First-principles data

compound, case, method, remark, result
antiparallel bilayer of H-WTe2 on ZrS2 sliding from AbC AcA to AbC BaB stacking, "atomic planes listed from the bottom, A/B/C for anions, layers strained to share one in-plane unit cell", optB86b-vdW, not checked against measurements, lattice constant 3.585 Å
dissociation step C2_ads → 2 C_ads on Rh(100), -, harmonic transition-state theory on r2SCAN+rVV10//rev-vdW-DF2, the same calculation in rev-vdW-DF2 missed its lab check on barriers, "log10 of the forward rate constant in s⁻¹ (200 °C) 4.3; log10 of the forward rate constant in s⁻¹ (300 °C) 5.7; log10 of the forward rate constant in s⁻¹ (400 °C) 6.7; log10 of the backward rate constant in s⁻¹ (300 °C, per site at unit coverages) -11.7"
F_O in amorphous In-Ga oxide (In:Ga = 3:1), -, r2SCAN meta-GGA, a learned potential made the glass; not checked against measurements; a lower hop is often missed; one hop doesn't show how mobile it is, "standard deviation over sites of the lowest single-hop barrier (charge +1, F moves to another place) 0.56 eV"
the reaction SiCl4* → SiCl3* + Cl* on Si-terminated PtSi(011) (axes b < a < c) precovered with 5.1 Cl per nm², 1.58 nm² cell, RPBE//rev-vdW-DF2, "the barrier may be too high, as the path starts above the reactants' lowest state; the layer rearranges into a higher form than its reference, and a lower one may exist", "energy of the transition state relative to the gas-phase reactant 3.27 eV; energy of the transition state less that on the clean surface, both relative to the gas 2.24 eV"